Simulation summary

Ca2CdO2I2 in C2/m
functional: PBEsol+D3(BJ)
ΔH_f: -2.13 eV atom⁻¹

Pt3Nb2 in Immm
functional: RPA@r²SCAN
ΔH_f: -0.70 eV atom⁻¹

Cd2MgSSe2 in Cmc2_1
functional: DFT-PBEsol
ΔH_f: -0.83 eV atom⁻¹

Cr2Re3 in P4/mmm
functional: PET-OMat-S (machine-learned potential)
ΔH_f: 0.09 eV atom⁻¹

Ga5SeS4 in Immm
functional: DFT-PBEsol
ΔH_f: -0.44 eV atom⁻¹

Cr2CdSrO8 in I-4m2
functional: DFT-PBEsol
ΔH_f: -1.98 eV atom⁻¹

ScGeNO2 in Imma
functional: DFT-r2SCAN
ΔH_f: -1.89 eV atom⁻¹

Cd2Mg2S3Se in P4/mmm
functional: DFT-HSE06
remark: doubtful: it includes the strain energy of another functional's geometry
ΔH_f: -1.03 eV atom⁻¹

Tl2Ni2Tm5 in Pbam
functional: DFT-PBE
ΔH_f: -0.36 eV atom⁻¹

CoRh2Ge in I4/mmm
functional: PET-OMat-S (machine-learned potential)
ΔH_f: -0.23 eV atom⁻¹

BiAlCa2O6 in Fm-3m
functional: DFT-r2SCAN
ΔH_f: -2.42 eV atom⁻¹

BaCs2Ge2Te4 in C2/m
functional: TPSS
remark: doubtful: it includes the strain energy of another functional's geometry
ΔH_f: -0.86 eV atom⁻¹

MoHf3Se6 in R-3
functional: TM
remark: doubtful: it includes the strain energy of another functional's geometry
ΔH_f: -1.10 eV atom⁻¹

AuH4WNTe4 in I-4
functional: SCAN+rVV10
ΔH_f: -0.12 eV atom⁻¹

HgCu2SiSTe3 in Cm
functional: DFT-r2SCAN
ΔH_f: -0.22 eV atom⁻¹

WPd7 in Fm-3m
functional: PET-OMat-S (machine-learned potential)
ΔH_f: -0.02 eV atom⁻¹

Ag7Cu in Cmmm
functional: AM05
remark: doubtful: it includes the strain energy of another functional's geometry
ΔH_f: 0.04 eV atom⁻¹

Ni2Mn in C2/m
functional: DFT-PBEsol
ΔH_f: -0.06 eV atom⁻¹

Ni3Pt12Co in P4/mmm
functional: SOGGA
remark: doubtful: it includes the strain energy of another functional's geometry
ΔH_f: -0.07 eV atom⁻¹

Mn5FeCo6 in Cmmm
functional: DFT-r2SCAN
ΔH_f: -0.16 eV atom⁻¹

CuScSeTe in R3m
functional: DFT (LDA)
ΔH_f: -0.73 eV atom⁻¹

MgNdPO in R-3m
functional: DFT-PBEsol
ΔH_f: -1.96 eV atom⁻¹

CSe2 in P42/mnm
functional: r²SCAN+D4
ΔH_f: 0.68 eV atom⁻¹

NbWS5 in P21/m
functional: DFT (LDA)
remark: doubtful: it includes the strain energy of another functional's geometry
ΔH_f: -1.11 eV atom⁻¹

HfWSe4 in P-3m1
functional: r²SCAN+rVV10
ΔH_f: -0.86 eV atom⁻¹

LaH2Cl in R-3m
functional: rev-vdW-DF2
ΔH_f: -1.32 eV atom⁻¹

Mn4PdCo2 in I4mm
functional: DFT-r2SCAN
remark: not the ground state; doubtful: it includes the strain energy of another functional's geometry
ΔH_f: 0.21 eV atom⁻¹

CoTa in Pmma
functional: DFT-HSE06
ΔH_f: 0.21 eV atom⁻¹

BiNiZr in Cmcm
functional: r²SCAN+D3(BJ)
ΔH_f: -0.42 eV atom⁻¹

BiSn2Ag4Sb in F222
functional: AM05
remark: doubtful: it includes the strain energy of another functional's geometry
ΔH_f: 0.18 eV atom⁻¹

W8SiC3 in R-3m
functional: AM05
remark: doubtful: it includes the strain energy of another functional's geometry
ΔH_f: 0.28 eV atom⁻¹

CrVC in P-31m
functional: DFT-r2SCAN
ΔH_f: -0.29 eV atom⁻¹